DFT results

HSE06 run on an O vacancy holding one H in amorphous InGaZnO4, mean over 7 sites with 1 In + 1 Ga + 1 Zn around the site (remark: a learned potential made the glass; not checked against measurements; leaves out levels buried in the valence band; some of its traps are shallow in r2SCAN, and may ionise in a larger cell) finished: occupied defect-state KS energy minus CBM energy, charge -1 = -0.86 eV
HSE06 run on V_O in amorphous In-Ga-Zn-O (In:Ga:Zn = 3:2:1 at. ratio), mean over 3 sites with 2 In + 1 Ga around the O site (remark: a learned potential made the glass; probably too shallow; leaves out levels buried in the valence band; some of its traps are shallow in r2SCAN, and may ionise in a larger cell) finished: occupied defect-state KS energy minus CBM energy, charge 0 = -0.69 eV
DD-PBE0 run on V_O defect in amorphous In-Zn oxide, In/Zn = 1/1, mean over sites (remark: a learned potential made the glass; may be too deep; leaves out levels buried in the valence band, so may be too shallow; some of its traps are shallow in r2SCAN, and may ionise in a larger cell) finished: occupied defect-state KS energy minus CBM energy, charge 0 = -1.55 eV